Formula; Space group; Case; Method; Result
HfAg2Cl6; R-3; -; r2SCAN+D3(BJ); "C13 16.16 GPa; C33 37.23 GPa; C44 8.27 GPa; isotropic Poisson ratio (VRH) 0.354; vL (polycrystal) 2.711 km/s; polycrystalline transverse sound velocity 1.290 km/s"
Pd9CoSn2; P4/mmm; -; DFT-r2SCAN; average volume per atom 15.5 Å3/atom
PdTa; Pm-3m; -; PBEsol+DMFT; theoretical Eg 0.00 eV
C2As2F12N2Te4; P21/c; -; rVV10; average volume per atom 18.5 Å3/atom
Eu2O2Se; P-3m1; -; PBEsol+SOC; magnetic moment per atom 2.39 μ_B/atom
Pd15AgSn4; P4/mmm; -; PET-OMat-S (machine-learned potential); enthalpy of formation -0.42 eV/atom
InGaMgS4; R3m; -; DFT-PBEsol; enthalpy of formation -0.79 eV/atom
Si24H56BiI9N4; P-1; -; DFT-PBEsol; enthalpy of formation -0.12 eV/atom
BaSbSe2F; P21/c; -; rVV10; lowest Γ-point phonon frequency excluding acoustic modes (imaginary reported as negative) 23.34 cm^-1
CdTi4Sb; P-6m2; -; optB88-vdW; electronic density of states near the Fermi level (within about 0.2 eV) 1.050 states/eV per atom
ordered PtS0.2Se1.6Te0.2; P3m1; +1% biaxial strain parallel to (0001); r2SCAN+D3(BJ); average volume per atom 21.0 Å3/atom
B4P3As; R3m; -; DFT-PBEsol; "lowest Γ-point phonon frequency excluding acoustic modes (imaginary reported as negative) 136.6 cm^-1; average ε∞ 9.451; mean long-wavelength refractive index 3.074; optical birefringence (extraordinary minus ordinary) 0.012"